Simulation summary

Calculations on HfCuTlSe3 (#63) with r2SCAN meta-GGA yield a maximum polar-mode LO frequency ωLO of 220 1/cm. Calculations on MoW2S6 (#156) with r2SCAN and r2SCAN+rVV10 yield a maximum polar-mode LO frequency ωLO of 473 1/cm.